Q: What does optB88-vdW//rev-vdW-DF2 give for CH3CH(CH2)CH3 on γ-phase TiAl(110) with Al termination (1.37 nm² surface supercell) (remark: not checked against measurements)?
A: The ΔEf per adsorbate at 0.7 nm^-2 vs. CH4(g) and H2(g), mean is 2.30 eV.

Task: estimate the optB88-vdW//rev-vdW-DF2 result for N/NiAl(100) adlayer system with atomic N on the Al termination (1.0 nm² surface supercell) (remark: not checked against measurements).
Answer: E_form per adsorbate (mean, 1.0 nm⁻², N2(g) reference) -1.58 eV and E_form per adsorbate (mean, 4.0 nm⁻², N2(g) reference) -1.64 eV

Task: estimate the optB88-vdW//rev-vdW-DF2 result for CH3O adlayer/C49-TiSi2(021) (Si-terminated, a < c < b) (1.36 nm² surface supercell) (remark: not checked against measurements; the surface itself rearranges; at best metastable in rev-vdW-DF2).
Answer: integral formation energy per adsorbate at 11.8 nm⁻² coverage, vs. CH4(g), H2O(g) and H2(g) 0.29 eV

Task: estimate the optB88-vdW//rev-vdW-DF2 result for atomic Br adlayer on Si-terminated tetragonal WSi2(112) (1.24 nm² surface supercell) (remark: not checked against measurements; the surface itself rearranges; may be far too high, as forms that rebuild the surface were set aside).
Answer: E_form per adsorbate (mean, 10.5 nm⁻², Br2(g) reference) -1.24 eV

Task: estimate the RPBE//rev-vdW-DF2 result for an adlayer of atomic Al on Al/Sc-terminated Al3Sc(111) (1.16 nm² cell) (remark: not checked against measurements; at best metastable in rev-vdW-DF2; lies above a mixture of thinner and denser layers in rev-vdW-DF2).
Answer: mean formation energy per adsorbate under Al-rich conditions (μ_Al of the bulk solid) at 15.5 nm⁻² 0.03 eV

Task: estimate the optB88-vdW//rev-vdW-DF2 result for an adlayer of atomic Si on Co/Si-terminated CoSi(100) (1.17 nm² cell) (remark: not checked against measurements; lies above a mixture of thinner and denser layers in rev-vdW-DF2).
Answer: ΔEf per adsorbate at 5.1 nm^-2 vs. SiH4(g) and H2(g), mean -0.24 eV, ΔEf per adsorbate at 7.7 nm^-2 vs. SiH4(g) and H2(g), mean -0.24 eV and ΔEf per adsorbate at 10.2 nm^-2 vs. SiH4(g) and H2(g), mean -0.26 eV

Task: estimate the r2SCAN+rVV10//rev-vdW-DF2 result for Ru(10-15) bearing a Cp adlayer (1.69 nm² surface supercell) (remark: not checked against measurements).
Answer: ΔEf per adsorbate at 0.6 nm^-2 vs. CH4(g) and H2(g), mean 3.75 eV, ΔEf per adsorbate at 1.2 nm^-2 vs. CH4(g) and H2(g), mean 3.88 eV, ΔEf per adsorbate at 1.8 nm^-2 vs. CH4(g) and H2(g), mean 3.92 eV, ΔEf per adsorbate at 2.4 nm^-2 vs. CH4(g) and H2(g), mean 3.94 eV, ΔEf per adsorbate at 3.0 nm^-2 vs. CH4(g) and H2(g), mean 4.23 eV and ΔEf per adsorbate at 3.5 nm^-2 vs. CH4(g) and H2(g), mean 4.59 eV

Task: estimate the r2SCAN+rVV10//rev-vdW-DF2 result for an adlayer of acac on Al-terminated RuAl(100) (1.07 nm² cell, acac: acetylacetonate) (remark: not checked against measurements; a forced packing, past saturation).
Answer: integral formation energy per adsorbate at 5.6 nm⁻² coverage, vs. CH4(g), H2O(g) and H2(g) 4.85 eV

Q: What does rev-vdW-DF2 give for Pt(111) bearing a Cp adlayer (1.29 nm² surface supercell) (remark: not checked against measurements)?
A: The ΔEf per adsorbate at 0.8 nm^-2 vs. CH4(g) and H2(g), mean is 3.92 eV, the ΔEf per adsorbate at 1.6 nm^-2 vs. CH4(g) and H2(g), mean is 4.07 eV, the ΔEf per adsorbate at 2.3 nm^-2 vs. CH4(g) and H2(g), mean is 4.12 eV and the ΔEf per adsorbate at 3.1 nm^-2 vs. CH4(g) and H2(g), mean is 4.35 eV.

Q: What does RPBE//rev-vdW-DF2 give for the copper (111) surface with adsorbed SiH (0.9 nm² surface supercell)?
A: The ΔEf per adsorbate at 1.1 nm^-2 vs. SiH4(g) and H2(g), mean is 0.30 eV, the ΔEf per adsorbate at 4.4 nm^-2 vs. SiH4(g) and H2(g), mean is -0.16 eV, the ΔEf per adsorbate at 6.7 nm^-2 vs. SiH4(g) and H2(g), mean is -0.16 eV, the ΔEf per adsorbate at 8.9 nm^-2 vs. SiH4(g) and H2(g), mean is -0.07 eV, the ΔEf per adsorbate at 11.1 nm^-2 vs. SiH4(g) and H2(g), mean is 0.02 eV and the ΔEf per adsorbate at 13.3 nm^-2 vs. SiH4(g) and H2(g), mean is 0.17 eV.

Q: What does optB88-vdW//rev-vdW-DF2 give for Mo(111) bearing a Cp adlayer (1.55 nm² surface supercell) (remark: not checked against measurements)?
A: The ΔEf per adsorbate at 0.6 nm^-2 vs. CH4(g) and H2(g), mean is 3.60 eV, the ΔEf per adsorbate at 1.3 nm^-2 vs. CH4(g) and H2(g), mean is 3.81 eV, the ΔEf per adsorbate at 1.9 nm^-2 vs. CH4(g) and H2(g), mean is 3.90 eV, the ΔEf per adsorbate at 2.6 nm^-2 vs. CH4(g) and H2(g), mean is 4.08 eV, the ΔEf per adsorbate at 3.9 nm^-2 vs. CH4(g) and H2(g), mean is 4.40 eV and the ΔEf per adsorbate at 4.5 nm^-2 vs. CH4(g) and H2(g), mean is 4.74 eV.

Q: What does r2SCAN+rVV10//rev-vdW-DF2 give for an atomic I adlayer on Si-terminated TiSi(210) (b < c < a) (0.97 nm² surface supercell) (remark: not checked against measurements; lies above a mixture of thinner and denser layers in rev-vdW-DF2)?
A: The E_form per adsorbate (mean, 2.1 nm⁻², I2(g) reference) is -1.66 eV.

Task: estimate the rev-vdW-DF2 result for H adlayer on the Ni(111) surface (0.85 nm² surface supercell) (remark: not checked against measurements).
Answer: E_form per adsorbate (mean, 1.2 nm⁻², H2(g) reference) -0.54 eV, E_form per adsorbate (mean, 4.7 nm⁻², H2(g) reference) -0.56 eV, E_form per adsorbate (mean, 7.1 nm⁻², H2(g) reference) -0.56 eV, E_form per adsorbate (mean, 9.4 nm⁻², H2(g) reference) -0.56 eV, E_form per adsorbate (mean, 11.8 nm⁻², H2(g) reference) -0.55 eV and E_form per adsorbate (mean, 14.2 nm⁻², H2(g) reference) -0.54 eV

Task: estimate the r2SCAN+rVV10//rev-vdW-DF2 result for an adlayer of CHC on Si-terminated NiSi2(111) (1.15 nm² cell) (remark: not checked against measurements; the surface itself rearranges; lies above a mixture of thinner and denser layers in rev-vdW-DF2).
Answer: ΔEf per adsorbate at 2.6 nm^-2 vs. CH4(g) and H2(g), mean 3.89 eV, ΔEf per adsorbate at 3.5 nm^-2 vs. CH4(g) and H2(g), mean 3.89 eV and ΔEf per adsorbate at 9.5 nm^-2 vs. CH4(g) and H2(g), mean 4.10 eV

Task: estimate the RPBE//rev-vdW-DF2 result for an adlayer of TaCp on N-terminated ε-TaN(10-11) (1.96 nm² surface supercell) (remark: not checked against measurements).
Answer: mean formation energy per adsorbate at 0.5 per nm², against Ta(s), CH4(g) and H2(g) 5.38 eV, mean formation energy per adsorbate at 1.0 per nm², against Ta(s), CH4(g) and H2(g) 5.39 eV, mean formation energy per adsorbate at 1.5 per nm², against Ta(s), CH4(g) and H2(g) 5.45 eV, mean formation energy per adsorbate at 2.0 per nm², against Ta(s), CH4(g) and H2(g) 5.47 eV, mean formation energy per adsorbate at 2.6 per nm², against Ta(s), CH4(g) and H2(g) 5.59 eV and mean formation energy per adsorbate at 3.1 per nm², against Ta(s), CH4(g) and H2(g) 5.67 eV

Task: estimate the r2SCAN+rVV10//rev-vdW-DF2 result for an adsorbed CHC layer on Sc/Si-terminated ScSi(010) (lattice constants c < a < b) (1.16 nm² surface supercell) (remark: not checked against measurements).
Answer: ΔEf per adsorbate at 6.9 nm^-2 vs. CH4(g) and H2(g), mean 3.75 eV

Q: What does rev-vdW-DF2 give for an adlayer of Cp on Si-terminated PtSi(011) (axes b < a < c) (1.58 nm² surface supercell) (remark: not checked against measurements)?
A: The ΔEf per adsorbate at 5.1 nm^-2 vs. CH4(g) and H2(g), mean is 5.19 eV.

Task: estimate the optB88-vdW//rev-vdW-DF2 result for an acetylacetonate (acac) adlayer on Ir(211) (1.82 nm² cell, acac: acetylacetonate) (remark: not checked against measurements; lies above a mixture of thinner and denser layers in rev-vdW-DF2).
Answer: integral formation energy per adsorbate at 3.3 nm⁻² coverage, vs. CH4(g), H2O(g) and H2(g) 3.99 eV

Task: estimate the r2SCAN+rVV10//rev-vdW-DF2 result for an adlayer of acac on Si-terminated MnP-type RhSi(011) (axes b < a < c) (1.58 nm² cell, acac: acetylacetonate) (remark: not checked against measurements).
Answer: integral formation energy per adsorbate at 0.6 nm⁻² coverage, vs. CH4(g), H2O(g) and H2(g) 4.18 eV, integral formation energy per adsorbate at 1.3 nm⁻² coverage, vs. CH4(g), H2O(g) and H2(g) 4.18 eV, integral formation energy per adsorbate at 1.9 nm⁻² coverage, vs. CH4(g), H2O(g) and H2(g) 4.22 eV, integral formation energy per adsorbate at 2.5 nm⁻² coverage, vs. CH4(g), H2O(g) and H2(g) 4.22 eV and integral formation energy per adsorbate at 3.2 nm⁻² coverage, vs. CH4(g), H2O(g) and H2(g) 4.51 eV

Task: estimate the optB88-vdW//rev-vdW-DF2 result for an adlayer of NH2 on Ni-terminated δ-Ni2Si(100) (axes b < a < c) (1.05 nm² cell) (remark: not checked against measurements; the surface itself rearranges; may be far too high, as forms that rebuild the surface were set aside).
Answer: ΔEf per adsorbate at 13.4 nm^-2 vs. NH3(g) and H2(g), mean -0.02 eV

Q: What does rev-vdW-DF2 give for SiF-covered Si-terminated Mo5Si3(110) (1.01 nm² surface supercell) (remark: not checked against measurements; at best metastable in rev-vdW-DF2)?
A: The integral formation energy per adsorbate at 10.9 nm⁻² coverage, vs. HF(g), SiH4(g) and H2(g) is -1.30 eV and the integral formation energy per adsorbate at 12.9 nm⁻² coverage, vs. HF(g), SiH4(g) and H2(g) is -1.14 eV.

Q: What does r2SCAN+rVV10//rev-vdW-DF2 give for a NH2 adlayer on the Si-terminated IrSi(011) surface (axes b < a < c) (1.57 nm² surface supercell) (remark: not checked against measurements; the surface itself rearranges; at best metastable in rev-vdW-DF2)?
A: The ΔEf per adsorbate at 15.3 nm^-2 vs. NH3(g) and H2(g), mean is 0.21 eV.

Task: estimate the optB88-vdW//rev-vdW-DF2 result for an adlayer of N(CH3)2 on Al/Co-terminated CoAl(110) (0.91 nm² cell) (remark: not checked against measurements; the program warned about an electronic state).
Answer: integral formation energy per adsorbate at 5.5 nm⁻² coverage, vs. CH4(g), NH3(g) and H2(g) 1.66 eV

Task: estimate the optB88-vdW//rev-vdW-DF2 result for an adlayer of atomic P on Si-terminated tetragonal MoSi2(112) (1.24 nm² cell) (remark: not checked against measurements; the surface itself rearranges; may be far too high, as forms that rebuild the surface were set aside).
Answer: ΔEf per adsorbate at 14.5 nm^-2 vs. PH3(g) and H2(g), mean -0.53 eV